Computed values

Au₅Al(101̄0) (P6̄2m), 12.9 Å thick by HSE06 hybrid DFT → calculated bandgap 0.00 eV
Y2BiO2 (I4/mmm), Cd substituting for Y, 10% Cd by r2SCAN+SOC → average DOS within approximately ±0.4 eV of the Fermi level 0.152 states/eV per atom